Relaxed structures from a DFT study of Rh(CH2CHCHCH2)Cp adsorbed on Rh(111) precovered with 1.9 (Cp) per nm²

They can include metastable forms and reference structures, such as a clean host or a free molecule. Learned potentials proposed many of the starting structures, and made any amorphous part.

A slab (C24H26Rh101), relaxed in rev-vdW-DF2 with the first 50 atoms held:
151
Lattice="13.4753 0 0 -6.7377 11.67 0 0 0 27.5" pbc="T T F"
Rh 0 1.556 6
Rh 2.695 1.556 6
Rh 5.39 1.556 6
Rh 8.085 1.556 6
Rh 10.78 1.556 6
Rh -1.347 3.89 6
Rh 1.348 3.89 6
Rh 4.043 3.89 6
Rh 6.738 3.89 6
Rh 9.433 3.89 6
Rh -2.695 6.224 6
Rh 0 6.224 6
Rh 2.695 6.224 6
Rh 5.39 6.224 6
Rh 8.085 6.224 6
Rh -4.043 8.558 6
Rh -1.347 8.558 6
Rh 1.348 8.558 6
Rh 4.043 8.558 6
Rh 6.738 8.558 6
Rh -5.39 10.892 6
Rh -2.695 10.892 6
Rh 0 10.892 6
Rh 2.695 10.892 6
Rh 5.39 10.892 6
Rh 1.348 0.778 8.2
Rh 4.043 0.778 8.2
Rh 6.738 0.778 8.2
Rh 9.433 0.778 8.2
Rh 12.128 0.778 8.2
Rh 0 3.112 8.2
Rh 2.695 3.112 8.2
Rh 5.39 3.112 8.2
Rh 8.085 3.112 8.2
Rh 10.78 3.112 8.2
Rh -1.347 5.446 8.2
Rh 1.348 5.446 8.2
Rh 4.043 5.446 8.2
Rh 6.738 5.446 8.2
Rh 9.433 5.446 8.2
Rh -2.695 7.78 8.2
Rh 0 7.78 8.2
Rh 2.695 7.78 8.2
Rh 5.39 7.78 8.2
Rh 8.085 7.78 8.2
Rh -4.043 10.114 8.2
Rh -1.347 10.114 8.2
Rh 1.348 10.114 8.2
Rh 4.043 10.114 8.2
Rh 6.738 10.114 8.2
Rh 5.404 0.01 10.398
Rh 13.466 0 10.374
Rh -1.343 2.342 10.371
Rh 1.343 2.341 10.368
Rh 4.049 2.338 10.366
Rh 6.728 2.341 10.373
Rh 9.431 2.325 10.35
Rh -2.682 4.661 10.399
Rh 0.002 4.665 10.382
Rh 2.685 4.666 10.387
Rh 5.386 4.673 10.366
Rh 8.082 4.665 10.391
Rh -1.335 7.007 10.352
Rh 1.344 7.007 10.36
Rh 4.041 7.015 10.371
Rh 6.738 7.013 10.375
Rh 9.434 6.994 10.354
Rh -2.679 9.33 10.366
Rh 0.001 9.338 10.369
Rh 2.699 9.326 10.385
Rh 5.391 9.337 10.372
Rh 8.077 9.327 10.375
Rh -4.041 11.668 10.356
Rh 1.335 11.665 10.385
Rh 4.043 11.665 10.368
Rh 2.691 1.524 12.495
Rh 8.111 1.573 12.511
Rh 10.748 1.566 12.513
Rh -0.015 6.22 12.494
Rh 2.692 6.23 12.506
Rh 5.387 6.241 12.49
Rh -4.05 8.549 12.52
Rh -5.364 10.9 12.503
Rh -2.725 10.898 12.502
Rh 2.69 10.924 12.499
Rh -0.002 1.549 12.562
Rh 4.035 3.905 12.562
Rh 9.427 3.915 12.592
Rh -2.714 6.241 12.55
Rh 8.106 6.234 12.555
Rh -1.363 8.527 12.639
Rh 1.35 8.544 12.589
Rh 5.38 10.913 12.593
Rh 5.392 1.563 12.696
Rh 1.363 3.896 12.685
Rh 6.745 3.931 12.654
Rh 4.032 8.558 12.703
Rh 6.76 8.568 12.695
Rh -0.007 10.888 12.705
Rh -1.367 3.886 12.754
C 0.078 2.034 14.618
C 4.479 3.655 14.615
C 5.81 4.284 14.641
C -0.499 8.159 14.64
C 0.837 8.787 14.627
C 5.393 10.355 14.632
C 6.135 1.961 14.709
C 4.719 2.193 14.694
C -1.104 2.905 14.716
C 1.248 2.93 14.663
C 6.809 3.258 14.675
C 0.802 4.294 14.733
Rh 9.64 5.472 14.715
C 4.688 8.087 14.73
C 6.165 8.111 14.726
C -1.503 9.187 14.666
C 4.229 9.449 14.693
C 6.587 9.485 14.689
C 0.599 10.248 14.705
C -0.82 10.483 14.703
C -0.673 4.275 14.768
H 2.21 2.581 15.028
H 7.828 3.386 15.014
H 5.969 5.308 14.98
H -0.663 7.137 14.981
H -2.53 9.079 15.012
H 7.556 9.839 15.05
H 6.634 1.102 15.148
H 3.983 1.491 15.09
H 11.404 2.55 15.073
H 1.385 5.119 15.149
H 4.117 7.252 15.142
H 6.777 7.294 15.109
H 3.27 9.783 15.088
H 1.333 10.941 15.123
H -1.322 11.344 15.134
H 0.116 1.079 15.15
H 3.659 4.118 15.173
H -1.269 5.084 15.189
H 1.645 8.326 15.206
H 5.364 11.292 15.198
H 9.223 3.022 16.244
H -2.659 7.699 16.228
C 9.586 4.046 16.369
C -2.988 6.674 16.369
C 8.651 5.08 16.608
C 9.113 6.433 16.57
H 8.387 7.251 16.578
H 7.579 4.88 16.653
H 10.605 4.101 16.762
H -2.237 6.024 16.829

A slab (C24H26Rh101), relaxed in rev-vdW-DF2 with the first 50 atoms held:
151
Lattice="13.4753 0 0 -6.7377 11.67 0 0 0 27.5" pbc="T T F"
Rh 0 1.556 6
Rh 2.695 1.556 6
Rh 5.39 1.556 6
Rh 8.085 1.556 6
Rh 10.78 1.556 6
Rh -1.347 3.89 6
Rh 1.348 3.89 6
Rh 4.043 3.89 6
Rh 6.738 3.89 6
Rh 9.433 3.89 6
Rh -2.695 6.224 6
Rh 0 6.224 6
Rh 2.695 6.224 6
Rh 5.39 6.224 6
Rh 8.085 6.224 6
Rh -4.043 8.558 6
Rh -1.347 8.558 6
Rh 1.348 8.558 6
Rh 4.043 8.558 6
Rh 6.738 8.558 6
Rh -5.39 10.892 6
Rh -2.695 10.892 6
Rh 0 10.892 6
Rh 2.695 10.892 6
Rh 5.39 10.892 6
Rh 1.348 0.778 8.2
Rh 4.043 0.778 8.2
Rh 6.738 0.778 8.2
Rh 9.433 0.778 8.2
Rh 12.128 0.778 8.2
Rh 0 3.112 8.2
Rh 2.695 3.112 8.2
Rh 5.39 3.112 8.2
Rh 8.085 3.112 8.2
Rh 10.78 3.112 8.2
Rh -1.347 5.446 8.2
Rh 1.348 5.446 8.2
Rh 4.043 5.446 8.2
Rh 6.738 5.446 8.2
Rh 9.433 5.446 8.2
Rh -2.695 7.78 8.2
Rh 0 7.78 8.2
Rh 2.695 7.78 8.2
Rh 5.39 7.78 8.2
Rh 8.085 7.78 8.2
Rh -4.043 10.114 8.2
Rh -1.347 10.114 8.2
Rh 1.348 10.114 8.2
Rh 4.043 10.114 8.2
Rh 6.738 10.114 8.2
Rh 2.685 0.002 10.37
Rh 5.379 0.008 10.357
Rh 1.34 2.344 10.384
Rh 4.037 2.339 10.38
Rh 6.736 2.322 10.372
Rh 9.417 2.306 10.383
Rh 12.131 2.324 10.356
Rh 0.015 4.668 10.364
Rh 2.692 4.675 10.37
Rh 5.376 4.66 10.363
Rh 8.083 4.663 10.358
Rh 10.776 4.666 10.379
Rh -4.029 7.005 10.374
Rh -1.348 6.999 10.37
Rh 1.35 7.014 10.39
Rh 4.025 7.008 10.378
Rh 6.735 7.008 10.355
Rh -5.374 9.344 10.402
Rh -2.699 9.334 10.374
Rh -0.002 9.33 10.373
Rh 2.687 9.342 10.378
Rh 5.394 9.355 10.379
Rh -6.732 11.667 10.375
Rh 1.348 11.66 10.374
Rh 4.05 11.656 10.389
Rh 2.715 1.548 12.501
Rh 10.784 1.59 12.497
Rh -1.359 3.869 12.503
Rh 6.731 3.927 12.531
Rh 9.415 3.861 12.523
Rh -0.002 6.233 12.493
Rh 5.411 6.239 12.507
Rh 8.056 6.203 12.509
Rh 6.732 8.531 12.504
Rh 4.059 8.552 12.513
Rh -2.698 10.927 12.503
Rh -0.059 10.88 12.493
Rh -0.003 1.57 12.592
Rh 5.373 1.596 12.602
Rh 4.033 3.906 12.57
Rh -1.359 8.543 12.57
Rh 1.337 8.621 12.636
Rh 2.763 10.908 12.65
Rh 8.039 1.525 12.696
Rh 1.323 3.895 12.68
Rh -2.691 6.162 12.666
Rh 2.69 6.266 12.702
Rh -4.043 8.531 12.701
Rh -5.362 10.884 12.701
Rh 5.412 10.895 12.721
C 0.227 10.727 14.529
C 7.701 0.346 14.596
C 0.083 1.043 14.631
C 3.517 4.186 14.599
C -1.794 8.184 14.611
C 1.208 9.606 14.591
C 1.263 0.152 14.684
C 12.388 0.156 14.705
C 2.175 3.601 14.664
C 1.203 4.656 14.715
C 3.343 5.648 14.691
C 1.934 5.939 14.727
C -3.337 6.392 14.699
C -1.943 6.72 14.65
C -4.103 7.652 14.713
C -3.158 8.738 14.689
C 2.53 10.233 14.7
C -5.927 10.459 14.737
C 6.077 10.457 14.745
C 2.384 11.659 14.673
Rh 6.929 2.625 14.772
H 2.243 0.474 15.046
H -1.156 6.063 15.018
H -0.737 10.658 15.04
H 11.461 0.516 15.132
H 9.826 0.716 15.062
H 2.017 2.598 15.052
H 4.346 3.666 15.07
H 0.202 4.541 15.134
H 9.761 5.464 15.118
H 4.119 6.318 15.067
H 8.364 7.698 15.129
H -3.337 9.739 15.085
H 3.398 9.701 15.091
H 0.06 1.981 15.195
H 1.507 6.845 15.154
H -1 8.645 15.2
H 0.987 8.73 15.214
H 5.513 9.633 15.183
H -5.366 9.65 15.19
H 7.834 5.219 15.407
H 7.31 0.956 15.483
H 9.582 3.397 15.513
C 7.644 4.279 15.929
C 8.619 3.257 16.014
H 5.55 4.783 16.138
C 6.296 4.011 16.325
C 5.928 2.716 16.752
H 4.865 2.485 16.858
H 8.636 2.566 16.862
H 6.586 2.123 17.393

A slab (C24H26Rh101), relaxed in rev-vdW-DF2 with the first 50 atoms held:
151
Lattice="13.4753 0 0 -6.7377 11.67 0 0 0 27.5" pbc="T T F"
Rh 0 1.556 6
Rh 2.695 1.556 6
Rh 5.39 1.556 6
Rh 8.085 1.556 6
Rh 10.78 1.556 6
Rh -1.347 3.89 6
Rh 1.348 3.89 6
Rh 4.043 3.89 6
Rh 6.738 3.89 6
Rh 9.433 3.89 6
Rh -2.695 6.224 6
Rh 0 6.224 6
Rh 2.695 6.224 6
Rh 5.39 6.224 6
Rh 8.085 6.224 6
Rh -4.043 8.558 6
Rh -1.347 8.558 6
Rh 1.348 8.558 6
Rh 4.043 8.558 6
Rh 6.738 8.558 6
Rh -5.39 10.892 6
Rh -2.695 10.892 6
Rh 0 10.892 6
Rh 2.695 10.892 6
Rh 5.39 10.892 6
Rh 1.348 0.778 8.2
Rh 4.043 0.778 8.2
Rh 6.738 0.778 8.2
Rh 9.433 0.778 8.2
Rh 12.128 0.778 8.2
Rh 0 3.112 8.2
Rh 2.695 3.112 8.2
Rh 5.39 3.112 8.2
Rh 8.085 3.112 8.2
Rh 10.78 3.112 8.2
Rh -1.347 5.446 8.2
Rh 1.348 5.446 8.2
Rh 4.043 5.446 8.2
Rh 6.738 5.446 8.2
Rh 9.433 5.446 8.2
Rh -2.695 7.78 8.2
Rh 0 7.78 8.2
Rh 2.695 7.78 8.2
Rh 5.39 7.78 8.2
Rh 8.085 7.78 8.2
Rh -4.043 10.114 8.2
Rh -1.347 10.114 8.2
Rh 1.348 10.114 8.2
Rh 4.043 10.114 8.2
Rh 6.738 10.114 8.2
Rh 10.757 4.676 10.328
Rh 10.785 0.007 10.389
Rh 1.339 2.328 10.365
Rh 4.057 2.329 10.379
Rh 6.737 2.332 10.374
Rh 9.438 2.322 10.373
Rh 12.119 2.322 10.358
Rh 0.005 4.672 10.366
Rh 2.712 4.655 10.382
Rh 5.39 4.658 10.37
Rh 8.073 4.678 10.392
Rh -1.355 7.014 10.362
Rh 1.348 7.007 10.358
Rh 4.045 7.01 10.354
Rh 6.741 7.001 10.365
Rh 9.415 7.011 10.38
Rh -2.701 9.322 10.398
Rh 0.001 9.335 10.372
Rh 2.684 9.344 10.396
Rh 5.385 9.346 10.38
Rh 8.082 9.328 10.369
Rh 6.712 11.642 10.367
Rh -4.038 11.662 10.354
Rh -1.334 11.664 10.397
Rh 1.346 11.659 10.384
Rh 0.044 1.54 12.517
Rh 2.676 1.541 12.517
Rh 8.109 1.568 12.506
Rh 9.433 3.904 12.506
Rh -1.365 3.972 12.49
Rh -2.698 6.204 12.494
Rh 0.014 6.206 12.506
Rh 2.708 6.207 12.505
Rh 5.356 6.229 12.503
Rh 4.046 8.526 12.504
Rh -5.384 10.926 12.505
Rh -2.719 10.896 12.505
Rh 1.316 3.878 12.552
Rh 6.734 3.882 12.579
Rh 6.718 8.562 12.553
Rh 0.033 10.863 12.633
Rh 2.722 10.971 12.582
Rh 5.408 1.519 12.672
Rh 4.019 3.877 12.722
Rh 8.068 6.207 12.698
Rh 1.383 8.533 12.661
Rh -4.061 8.568 12.727
Rh -1.368 8.556 12.65
Rh 5.413 10.914 12.725
Rh 10.808 1.661 12.782
Rh -0.631 2.765 14.61
C 6.275 3.577 14.629
C -0.851 7.935 14.65
C 7.066 8.269 14.608
C 0.104 10.115 14.65
C 4.39 10.499 14.632
C 3.207 11.38 14.595
C 4.765 1.743 14.711
C 6.154 2.108 14.668
C 3.978 2.991 14.723
C 4.891 4.099 14.711
C 8.677 6.532 14.74
C 7.271 6.81 14.667
C 0.606 7.786 14.651
C -5.068 8.872 14.696
C 1.187 9.095 14.696
C -1.154 9.346 14.669
C 10.455 1.084 14.794
C -4.09 7.827 14.762
H 4.312 9.429 14.861
C 5.569 11.295 14.856
H 6.973 1.474 15.012
H 6.494 6.143 15.034
H 1.116 6.893 15.015
H -1.504 7.143 15.011
H -2.084 9.776 15.043
H 4.379 0.808 15.121
H 2.973 3.029 15.128
H 4.645 5.083 15.114
H -4.9 9.888 15.061
H 2.299 11.124 15.144
H 7.088 4.056 15.185
H 9.108 5.624 15.166
H 6.229 8.709 15.156
H 2.154 9.26 15.164
C 11.858 0.988 15.275
H 9.79 1.811 15.274
H -3.139 7.945 15.269
H 6.5 10.89 15.254
H 0.178 11.015 15.274
H -0.619 5.452 15.514
H 1.539 4.308 15.585
C 0.674 3.78 15.996
H 10.747 4.242 15.997
C -0.588 4.463 15.967
H 1.66 1.857 16.18
C 0.732 2.408 16.34
C -1.778 3.768 16.252
H 11.957 1.108 16.368
H 11.649 3.019 17.045
H 0.095 2.009 17.131

A slab (C24H26Rh101), relaxed in rev-vdW-DF2 with the first 50 atoms held:
151
Lattice="13.4753 0 0 -6.7377 11.67 0 0 0 27.5" pbc="T T F"
Rh 0 1.556 6
Rh 2.695 1.556 6
Rh 5.39 1.556 6
Rh 8.085 1.556 6
Rh 10.78 1.556 6
Rh -1.347 3.89 6
Rh 1.348 3.89 6
Rh 4.043 3.89 6
Rh 6.738 3.89 6
Rh 9.433 3.89 6
Rh -2.695 6.224 6
Rh 0 6.224 6
Rh 2.695 6.224 6
Rh 5.39 6.224 6
Rh 8.085 6.224 6
Rh -4.043 8.558 6
Rh -1.347 8.558 6
Rh 1.348 8.558 6
Rh 4.043 8.558 6
Rh 6.738 8.558 6
Rh -5.39 10.892 6
Rh -2.695 10.892 6
Rh 0 10.892 6
Rh 2.695 10.892 6
Rh 5.39 10.892 6
Rh 1.348 0.778 8.2
Rh 4.043 0.778 8.2
Rh 6.738 0.778 8.2
Rh 9.433 0.778 8.2
Rh 12.128 0.778 8.2
Rh 0 3.112 8.2
Rh 2.695 3.112 8.2
Rh 5.39 3.112 8.2
Rh 8.085 3.112 8.2
Rh 10.78 3.112 8.2
Rh -1.347 5.446 8.2
Rh 1.348 5.446 8.2
Rh 4.043 5.446 8.2
Rh 6.738 5.446 8.2
Rh 9.433 5.446 8.2
Rh -2.695 7.78 8.2
Rh 0 7.78 8.2
Rh 2.695 7.78 8.2
Rh 5.39 7.78 8.2
Rh 8.085 7.78 8.2
Rh -4.043 10.114 8.2
Rh -1.347 10.114 8.2
Rh 1.348 10.114 8.2
Rh 4.043 10.114 8.2
Rh 6.738 10.114 8.2
Rh 4.032 2.336 10.349
Rh 10.775 4.662 10.338
Rh 0.004 9.32 10.342
Rh 0.004 0.003 10.377
Rh 5.39 0 10.378
Rh 8.085 0.012 10.384
Rh 1.34 2.333 10.371
Rh 6.752 2.331 10.413
Rh 9.422 2.33 10.365
Rh 12.134 2.318 10.382
Rh 0.002 4.68 10.359
Rh 2.697 4.685 10.366
Rh 5.394 4.682 10.374
Rh 8.068 4.678 10.37
Rh -1.338 7 10.363
Rh 1.352 7.005 10.376
Rh 4.039 7 10.409
Rh 6.736 7.006 10.373
Rh 9.419 7.005 10.374
Rh -2.691 9.349 10.364
Rh 2.688 9.346 10.394
Rh 5.383 9.342 10.364
Rh -5.393 9.353 10.367
Rh -4.032 11.652 10.4
Rh 4.043 11.655 10.377
Rh 2.726 1.572 12.506
Rh 5.353 1.61 12.528
Rh 10.775 1.58 12.496
Rh -1.373 3.904 12.503
Rh 1.345 3.883 12.495
Rh 4.027 3.88 12.502
Rh 9.448 3.913 12.492
Rh -2.702 6.214 12.503
Rh -1.358 8.544 12.483
Rh -4.037 8.565 12.489
Rh 4.048 8.592 12.508
Rh 6.743 8.585 12.494
Rh 0.03 10.847 12.478
Rh 6.719 3.918 12.599
Rh 1.331 8.553 12.613
Rh 5.392 10.9 12.616
Rh -0.009 1.598 12.692
Rh -0.043 6.205 12.688
Rh 2.686 6.219 12.699
Rh 8.117 6.244 12.694
Rh 5.38 6.265 12.696
Rh -5.362 10.897 12.7
Rh 2.65 10.867 12.663
Rh 8.035 1.599 12.752
Rh -2.632 10.85 12.819
C 9.588 0.933 14.423
H 10.64 1.265 14.483
Rh 6.104 0.252 14.633
C 6.705 4.538 14.644
C 1.274 7.918 14.645
H -2.347 8.811 14.582
C 5.888 11.328 14.648
C 1.49 0.034 14.713
C -0.582 1.122 14.709
C 0.831 1.344 14.705
C 7.921 5.375 14.696
C 5.568 5.477 14.703
C 0.529 5.662 14.709
C 2.004 5.657 14.712
C 6.068 6.825 14.705
C 7.544 6.76 14.71
C 0.093 7.032 14.695
C 2.451 7.026 14.704
C 7.215 10.686 14.698
C -2.618 9.873 14.751
C 2.472 11.239 14.792
C 8.56 1.853 14.862
H 8.798 2.902 15.042
H -3.674 9.886 15.049
H 12.206 1.847 15.147
H 1.315 2.243 15.091
H -0.061 4.83 15.095
H 2.57 4.814 15.111
H 8.885 5.014 15.06
H 4.604 5.178 15.112
H -0.874 7.358 15.08
H 3.404 7.362 15.113
H 8.168 7.556 15.12
H 5.529 7.687 15.103
H 7.355 9.682 15.102
H 3.214 10.51 15.133
H 3.716 1.308 15.152
H 6.643 3.591 15.186
H 1.27 8.856 15.205
H -4.272 11.581 15.161
H 5.081 10.905 15.255
C 1.244 11.377 15.609
C 7.66 1.11 15.744
C -1.691 10.439 15.744
C 4.53 1.238 15.871
H -1.021 9.709 16.217
C 4.989 0.028 16.439
H 4.76 2.169 16.397
H 1.027 10.644 16.389
H 7.249 1.573 16.646
H 5.58 0.092 17.36

A slab (C24H26Rh101), relaxed in rev-vdW-DF2 with the first 50 atoms held:
151
Lattice="13.4753 0 0 -6.7377 11.67 0 0 0 27.5" pbc="T T F"
Rh 0 1.556 6
Rh 2.695 1.556 6
Rh 5.39 1.556 6
Rh 8.085 1.556 6
Rh 10.78 1.556 6
Rh -1.347 3.89 6
Rh 1.348 3.89 6
Rh 4.043 3.89 6
Rh 6.738 3.89 6
Rh 9.433 3.89 6
Rh -2.695 6.224 6
Rh 0 6.224 6
Rh 2.695 6.224 6
Rh 5.39 6.224 6
Rh 8.085 6.224 6
Rh -4.043 8.558 6
Rh -1.347 8.558 6
Rh 1.348 8.558 6
Rh 4.043 8.558 6
Rh 6.738 8.558 6
Rh -5.39 10.892 6
Rh -2.695 10.892 6
Rh 0 10.892 6
Rh 2.695 10.892 6
Rh 5.39 10.892 6
Rh 1.348 0.778 8.2
Rh 4.043 0.778 8.2
Rh 6.738 0.778 8.2
Rh 9.433 0.778 8.2
Rh 12.128 0.778 8.2
Rh 0 3.112 8.2
Rh 2.695 3.112 8.2
Rh 5.39 3.112 8.2
Rh 8.085 3.112 8.2
Rh 10.78 3.112 8.2
Rh -1.347 5.446 8.2
Rh 1.348 5.446 8.2
Rh 4.043 5.446 8.2
Rh 6.738 5.446 8.2
Rh 9.433 5.446 8.2
Rh -2.695 7.78 8.2
Rh 0 7.78 8.2
Rh 2.695 7.78 8.2
Rh 5.39 7.78 8.2
Rh 8.085 7.78 8.2
Rh -4.043 10.114 8.2
Rh -1.347 10.114 8.2
Rh 1.348 10.114 8.2
Rh 4.043 10.114 8.2
Rh 6.738 10.114 8.2
Rh 5.382 0.003 10.379
Rh 10.779 -0.001 10.373
Rh 1.343 2.327 10.355
Rh 4.044 2.347 10.368
Rh 6.742 2.341 10.381
Rh 9.443 2.325 10.37
Rh 12.112 2.324 10.377
Rh -2.699 4.674 10.356
Rh -0.001 4.667 10.355
Rh 2.71 4.66 10.371
Rh 5.393 4.666 10.372
Rh 8.076 4.658 10.383
Rh -1.349 7.019 10.375
Rh 1.354 7.002 10.355
Rh 4.053 7.004 10.367
Rh 6.734 6.999 10.367
Rh 9.426 7.007 10.37
Rh -5.384 9.332 10.364
Rh -2.695 9.338 10.371
Rh -0.01 9.335 10.364
Rh 2.693 9.347 10.377
Rh 5.392 9.342 10.367
Rh -4.027 11.665 10.375
Rh 1.354 11.661 10.378
Rh 6.736 11.661 10.37
Rh 5.386 1.548 12.504
Rh 0.021 1.578 12.512
Rh 2.676 1.565 12.518
Rh 8.077 1.567 12.504
Rh -1.346 3.904 12.53
Rh 1.331 3.886 12.522
Rh 9.449 3.898 12.523
Rh -2.691 6.194 12.516
Rh 0.005 6.213 12.524
Rh 2.663 6.232 12.509
Rh 8.106 6.235 12.519
Rh 1.344 8.536 12.513
Rh 4.039 8.532 12.511
Rh 6.74 8.558 12.522
Rh -5.407 10.904 12.511
Rh 0.013 10.898 12.502
Rh 5.383 6.245 12.602
Rh -4.056 8.549 12.604
Rh 5.408 10.883 12.595
Rh 10.79 1.568 12.704
Rh 4.016 3.888 12.695
Rh 6.75 3.894 12.698
Rh -1.336 8.547 12.681
Rh -2.704 10.915 12.698
Rh 2.686 10.87 12.695
C 5.345 5.674 14.635
C -3.525 8.843 14.631
C 4.927 11.148 14.636
C 11.466 0.942 14.703
C 10.058 1.222 14.736
C 4.634 3.411 14.73
C 6.112 3.428 14.727
C 4.175 4.772 14.697
C 6.539 4.803 14.693
C -2.159 8.285 14.684
C -1.21 9.363 14.716
C -3.369 10.311 14.699
C -1.967 10.632 14.725
C 3.576 10.551 14.69
C 2.598 11.604 14.732
H -1.955 7.28 15.05
H 12.233 1.62 15.081
H 9.625 2.132 15.149
H 4.057 2.575 15.129
H 6.704 2.605 15.132
H 3.201 5.1 15.066
H 7.498 5.157 15.073
H -0.196 9.279 15.109
H 3.4 9.536 15.052
H -4.157 10.968 15.073
H 1.592 11.501 15.143
H -1.55 11.557 15.131
H 5.328 6.625 15.18
H -4.329 8.343 15.177
H 5.754 10.679 15.182
H 9.667 4.153 15.904
H 7.365 7.55 16.068
H -2.316 5.479 16.186
H 8.208 3.459 16.782
C 9.137 4.03 16.855
C 7.566 7.371 17.122
C -2.374 5.848 17.215
H -1.752 6.724 17.414
H 6.132 5.717 17.643
H -4.275 8.833 17.606
Rh 9.052 5.91 17.868
C 8.519 8.054 17.941
C 6.907 6.41 17.964
C 9.846 3.965 18.098
C -2.595 4.935 18.293
H 9.531 3.32 18.921
H -2.117 5.042 19.269
C 7.4 6.558 19.3
C 8.402 7.566 19.286
H -4.493 7.909 20.138
H 7.079 5.983 20.164

A slab (C24H26Rh101), relaxed in rev-vdW-DF2 with the first 50 atoms held:
151
Lattice="13.4753 0 0 -6.7377 11.67 0 0 0 30" pbc="T T F"
Rh 0 1.556 6
Rh 2.695 1.556 6
Rh 5.39 1.556 6
Rh 8.085 1.556 6
Rh 10.78 1.556 6
Rh -1.347 3.89 6
Rh 1.348 3.89 6
Rh 4.043 3.89 6
Rh 6.738 3.89 6
Rh 9.433 3.89 6
Rh -2.695 6.224 6
Rh 0 6.224 6
Rh 2.695 6.224 6
Rh 5.39 6.224 6
Rh 8.085 6.224 6
Rh -4.043 8.558 6
Rh -1.347 8.558 6
Rh 1.348 8.558 6
Rh 4.043 8.558 6
Rh 6.738 8.558 6
Rh -5.39 10.892 6
Rh -2.695 10.892 6
Rh 0 10.892 6
Rh 2.695 10.892 6
Rh 5.39 10.892 6
Rh 1.348 0.778 8.2
Rh 4.043 0.778 8.2
Rh 6.738 0.778 8.2
Rh 9.433 0.778 8.2
Rh 12.128 0.778 8.2
Rh 0 3.112 8.2
Rh 2.695 3.112 8.2
Rh 5.39 3.112 8.2
Rh 8.085 3.112 8.2
Rh 10.78 3.112 8.2
Rh -1.347 5.446 8.2
Rh 1.348 5.446 8.2
Rh 4.043 5.446 8.2
Rh 6.738 5.446 8.2
Rh 9.433 5.446 8.2
Rh -2.695 7.78 8.2
Rh 0 7.78 8.2
Rh 2.695 7.78 8.2
Rh 5.39 7.78 8.2
Rh 8.085 7.78 8.2
Rh -4.043 10.114 8.2
Rh -1.347 10.114 8.2
Rh 1.348 10.114 8.2
Rh 4.043 10.114 8.2
Rh 6.738 10.114 8.2
Rh 5.381 0.002 10.381
Rh 10.778 -0.001 10.373
Rh 1.344 2.327 10.356
Rh 4.044 2.347 10.368
Rh 6.742 2.34 10.38
Rh 9.443 2.325 10.368
Rh 12.114 2.325 10.375
Rh -2.698 4.674 10.355
Rh 0.001 4.668 10.356
Rh 2.711 4.66 10.372
Rh 5.393 4.666 10.373
Rh 8.075 4.658 10.38
Rh -1.348 7.019 10.375
Rh 1.355 7.003 10.357
Rh 4.052 7.005 10.367
Rh 6.733 6.999 10.366
Rh 9.426 7.007 10.369
Rh -5.384 9.331 10.365
Rh -2.695 9.337 10.373
Rh -0.013 9.333 10.369
Rh 2.691 9.35 10.381
Rh 5.391 9.342 10.367
Rh -4.028 11.666 10.376
Rh 1.352 11.661 10.377
Rh 6.736 11.661 10.371
Rh 5.385 1.545 12.506
Rh 0.023 1.579 12.513
Rh 2.678 1.565 12.52
Rh 8.078 1.565 12.502
Rh -1.342 3.906 12.526
Rh 1.334 3.888 12.524
Rh 9.451 3.899 12.516
Rh -2.69 6.194 12.514
Rh 0.007 6.215 12.524
Rh 2.666 6.232 12.51
Rh 8.105 6.234 12.514
Rh 1.343 8.538 12.518
Rh 4.038 8.533 12.512
Rh 6.737 8.558 12.522
Rh -5.407 10.904 12.512
Rh 0.012 10.895 12.504
Rh 5.389 6.244 12.61
Rh -4.06 8.545 12.604
Rh 5.406 10.883 12.597
Rh 10.793 1.573 12.697
Rh 4.022 3.89 12.692
Rh 6.756 3.891 12.698
Rh -1.342 8.542 12.699
Rh -2.704 10.91 12.7
Rh 2.686 10.877 12.706
C 5.387 5.657 14.643
C -3.566 8.83 14.64
C 4.919 11.163 14.636
C 11.487 0.961 14.694
C 10.084 1.272 14.735
C 4.649 3.399 14.721
C 6.126 3.4 14.726
C 4.207 4.767 14.697
C 6.568 4.768 14.701
C -2.201 8.261 14.703
C -1.246 9.335 14.734
C -3.399 10.297 14.696
C -1.995 10.609 14.731
C 3.556 10.593 14.701
C 2.599 11.667 14.737
H 12.277 1.625 15.051
H 9.669 2.196 15.139
H 4.058 2.572 15.118
H 6.709 2.569 15.129
H 3.236 5.101 15.067
H 7.535 5.108 15.076
H -2.004 7.254 15.074
H -0.236 9.247 15.137
H 3.362 9.586 15.075
H -4.182 10.964 15.063
H -1.578 11.532 15.141
H 1.591 11.583 15.147
H 5.386 6.602 15.198
H -4.386 8.35 15.187
H 5.739 10.683 15.183
H -0.248 2.521 17.127
H -6.055 11.641 17.153
C 1.282 0.869 17.287
C 0.787 2.222 17.278
C 2.686 0.912 17.5
C 1.893 3.099 17.468
H 1.851 4.186 17.501
H 3.355 0.058 17.551
C 3.061 2.297 17.643
H 4.07 2.667 17.812
Rh 1.678 1.744 19.291
H 12.67 0.828 20.266
C 0.214 0.949 20.641
H 3.938 1.521 20.942
C 2.864 1.337 21.021
C 0.615 2.264 21.042
H -0.072 3.112 21.056
H 0.606 0.066 21.151
C 2.016 2.47 21.243
H 2.612 0.362 21.443
H 2.405 3.476 21.413
